Computed values

r2SCAN+rVV10 gives a neutral tellurium vacancy defect in Sr5Bi2Te2 [Cmce] (Te-rich) a formation enthalpy of 4.52 eV. r2SCAN+rVV10 gives a neutral O vacancy in Ba2AgO3 [Immm] (O-rich) a formation enthalpy of 1.90 eV. r2SCANh gives UW23N48 [C222] a ρ of 5.69 g cm⁻³ and an E_hull (compound itself excluded from the hull) of 247 meV per atom. r2SCAN+rVV10 predicts that Ba3NF3(10-11) [R-3] has a surface energy per unit area of 0.44 J/m2.